1. rubidium yttrium telluride RbYTe2 in P63/mmc: DFT-LDA atomic volume 34.4 Å^3/atom
2. AgIn2LiS2Se2 in C2: r2SCAN meta-GGA atomic volume 25.4 Å^3/atom